Simulation summary

Formula; Symmetry; Functional; Im ε_inter at ħω = 3 eV; Im ε_inter at ħω = 5 eV
PdLaGe; I4₁md; DFT (r2SCAN); 11; 8.7